PBEsol on HSE06 geometries gives a nearest-neighbor F_{O}–Ti_{Hf} pair in ordered Hf0.5Zr0.5O2 (space group Pc) (polar orthorhombic phase, Hf and Zr in alternate (001) planes, charge +2, spin 1/2, on the O site with 1 Hf and 2 Zr at a mean 2.11 Å, about C1 symmetry, nucleus: Zr with 7 O at 2.02 to 2.36 Å, 2.36 Å from the atom with the most spin) an integrated spin magnetization in the atom's Voronoi volume of -0.003 electrons.

r2SCAN gives a Ga atom (neighbours O at 1.85, 1.87, 1.89 and 2.06 Å; nearest metal Ga at 2.61 Å; 5.06 Å from the defect) at an O vacancy holding one H (charge 0; as H on metal; the missing O was bonded to 3 Ga; nearest metals Ga at 1.5 Å, Ga at 2.0 Å, Ga at 3.0 Å, Ga at 3.2 Å and Ga at 3.3 Å) in amorphous Ga2O3 (a-Ga2O3) (remark: a learned potential made the glass; this form is never the stable one in HSE06) an atomic s spin population ρs in the PAW sphere of 0.054 electrons, a np↑ − np↓ within the atomic PAW sphere of 0.048 electrons and a d-orbital spin population in the atom's PAW sphere of 0.014 electrons.

HISS + transition-state theory with r2SCAN prefactors gives interstitial H in amorphous In-Al-Zn oxide (In:Al:Zn = 3:1:2) (154-atom sample no. 1) (remark: a learned potential made the glass; the activation energy is too high, to judge by measurements on In-Ga-Zn oxides) an activation energy for defect diffusion (charge +1, 100–400 °C) of 1.42 eV and a log₁₀(D₀ / cm² s⁻¹) for charge state +1, 100–400 °C of -0.8.

HSE06 on r2SCAN geometries gives an H on metal at an O vacancy holding one H (charge +1) in amorphous In-Zn oxide (In:Zn = 1:5) (remark: such values missed their lab check, which had only other elements; a learned potential made the glass; some sites include a lasting rearrangement of the glass) a mean magnitude of the ²H quadrupolar coupling constant C_Q over 19 sites of 0.050 MHz, a smallest absolute ²H quadrupole coupling constant C_Q among 19 sites of 0.029 MHz, a ²H nuclear quadrupole coupling constant C_Q (absolute value, maximum over 19 sites) of 0.067 MHz, a 1σ spread in the magnitude of C_Q(²H) across 19 sites of 0.011 MHz, a mean ²H abs(C_Q), 7 sites bonded to 1 In and 1 Zn of 0.049 MHz and a mean magnitude of the nuclear quadrupole coupling constant C_Q of ²H over the 7 sites bonded to 2 Zn of 0.056 MHz.

HSE06 gives H_i point defect near the interface of a-HfO2 on a-SiO2 (on the a-HfO2 side, 4.0 Å from interface 1, bonds: 1 O at charge +2, 3 Hf at charge -1) (remark: one site in one model; the H stays a proton, with its electrons on the stack's own atoms; not converged with the cell's size; this method missed its lab check) a defect effective U parameter centered on charge state +1 of 5.40 eV.

PBEsol ΔSCF on r2SCAN+rVV10 geometries predicts that an F atom (bonded to Ta; F-Ta 1.84 Å) of intact adsorbed TaF5 on bare (010) surface of NiSi (space group Pnma, b < a and b < c) (areal coverage of 0.89 per square nanometer) (remark: not checked against measurements; the thin slab distorts; the surface is metastable, as it has a lower form; partly dissociated, with a bond stretched by over 18%; at best metastable, as a reacted form is lower) has a ΔEB(F 1s) + Φ(adsorbate-free surface), relative to the average over 5 F bonded to Ta in gaseous TaF5 of -2.68 eV.

PBE0-D3(BJ)/SMD//B3LYP-D4 predicts that the aqueous reaction CH3C(O)OOH + SiF3(SiH2SiH3) → CH3COOH + SiF3(OSiH2SiH3) (undissociated molecules at 1 mol/L in pure water, no explicit solvent) (remark: checked against only a few measurements) has a Gibbs free energy change for the reaction at 25 °C of -502.7 kJ mol⁻¹.

HSE06 gives a nearest-neighbor Bi_{Si}–Se_{Si} pair in diamond cubic Si (space group Fd-3m) (charge 0, spin 1/2, about C3v symmetry, nucleus: Si with 4 Si at 2.34 to 2.36 Å, 5.79 Å from the atom with the most spin, mean of 3 alike) (remark: probably depends on the cell's size; the isotropic part lacks core polarization) a ²⁹Si Fermi contact term of -19.2 MHz and an anisotropic ²⁹Si hyperfine constant b (A∥ = a + 2b) of -0.45 MHz.

harmonic transition-state theory on RPBE//rev-vdW-DF2 predicts that Ru(C2H5)Cp(CO)2* → Ru(CH3CH)Cp(CO)2* + H* on Ru(10-15) with 8.9 co-adsorbed NH per nm² (lateral cell area: 1.69 nm²) (remark: may be too fast, as any rise to the separated fragments isn't counted) has a log10 of the reactive uptake coefficient at 300 °C, excluding site blocking by the layer of -21.2.

RPBE//rev-vdW-DF2 gives CH3CH2I(ads) → CH3CHI(ads) + H(ads) on Ir(111) at an I precoverage of 4.8 nm⁻² (lateral cell area: 1.03 nm²) (remark: the reactant is unbound in this method, so this means little) an Ea from the adsorbed reactant of 1.41 eV.

r2SCAN predicts that an O atom (bonded to 2 In and 1 Zn; 3.67 Å from the defect) at an O vacancy with one H 4.0 Å away (charge -1; as H on metal; the missing O was bonded to 1 In, 1 Ga and 1 Zn; the metals nearest to the vacant site are Ga at 1.4 Å, In at 1.7 Å, Zn at 2.2 Å, Zn at 3.3 Å and In at 3.5 Å) in amorphous InGaZnO4 (a-InGaZnO4) (remark: not checked against measurements; a learned potential made the glass; metals trap two of the electrons, and in HSE06 such forms are almost never as stable as charge +1; without the cell's charged background, about 0.2 eV higher per unit of positive charge; with the core hole its sign may differ) has an initial-state ΔBE(O 1s) vs. the O mean in the defect-free film of -0.45 eV and an initial-state O 1s core-level binding energy shift relative to the same atom in the defect-free structure of 0.08 eV.

B3LYP-D4/C-PCM predicts that the second transition state in the aqueous cleavage of the Ge-Ge bond of GeH-Ge at a corner of a ten-atom cage cut from germanium and capped with H, as on a (111) face (a cluster model of germanium) by water (3 further explicit waters, in pure water, direct path with no adduct; at this point: H transfer) has a Ge–Ge_LG distance (LG: leaving group) of 4.229 Å and an imaginary frequency (absolute value) of 1315 cm-1.